DFT results

[DFT-PBE] ordered In0.5Ga0.5Sb (P3m1): volume = 33 Å³ per atom
[HSE06@PBE] β-quartz germanium dioxide: computed smallest direct gap = 4.910 eV [measured: GeO2 (rutile, P42/mnm): band gap 4.68 eV]
[DFT-PBEsol] Au1 Cu2 In3 (P-3m1): density = 9.523 g/cm³, mean distance to the nearest neighbour = 2.607 Å, lattice constant a = 4.196 Å, lattice constant c = 15.29 Å, mean distance from the In site to its 6 nearest neighbours = 2.739 Å
[DFT-PBE] cubic LaFeO3 (Pm-3m), at 7.5 GPa (remark: doubtful: the k-mesh, or the interpolation on it, may be too coarse): lattice constant a = 3.820 Å, density = 7.231 g/cm³, mean distance to the nearest neighbour = 2.068 Å, shortest distance from O to its first shell of neighbours = 1.910 Å, longest distance from O to its first shell of neighbours = 1.910 Å, change in volume = -4.579 % [measured: LaFeO3 (orthorhombic perovskite, Pbnm setting, Pnma) at ambient pressure: density 6.656 g/cm³ (X-ray density)]